| Crystal | Symmetry | Case | Theory | Remark | Result |
|---|---|---|---|---|---|
| HfZrCu6 | R-3 | (11-20) surface, 11.1 Å film | r2SCAN+D3(BJ)-ATM | doubtful: it includes the strain energy of another functional's geometry | surface energy 2.1 J m-2 |
| hexagonal Ga₂S₃ | - | Bi(S) center (site 3 of 3), substituted fraction x = 1/18 | r2SCAN | - | substitution energy 2.3 eV |
| Mn5 Nb4 Zr1 | P4/mmm | (101)-oriented surface, 6.0 Å thick layer | HSE12s | - | net spin moment 1.0 Bohr magnetons per atom |
| Hf4 S3 Zr2 | P1̄ | - | N12 | - | density of states within about 0.4 eV of the Fermi energy 0.396 states/eV per atom; enthalpy of mixing ΔH_mix from the P3̄m1 end members Zr₂S and Hf₂S 1.914 meV/atom |
| Au3 Ba1 Bi3 | P6₃/m | (0001)-oriented surface, 7.2 Å thick layer | HSEsol+SOC | doubtful: the gap is so narrow that the bands may be crossed or inverted | computed energy gap 0.1 eV |
| Pt3 V1 | - | (001)-oriented film, t_film ≈ 9 Å, surface ∥ parent {0001}_hex, Rh replacing the outermost Pt | PBEsol | - | density of states within about 0.2 eV of the Fermi energy 1.201 states/eV per atom |
| Ba1 Se4 Ti1 Zn1 | P4/nbm | - | HSEsol+SOC | - | computed lowest direct bandgap 2.925 eV |
| C2 In1 Sn1 Ti4 | P6̄m2 | (112̄0)-oriented surface, 6.2 Å thick layer | HSE06 | - | density of states within about 0.2 eV of the Fermi energy 0.505 states/eV per atom |